DFT results

- Al₁₂MoW₂Ti in Pmm2: r2SCAN-L mean density of states in a window of roughly ±0.4 eV centred on EF 0.395 states/eV per atom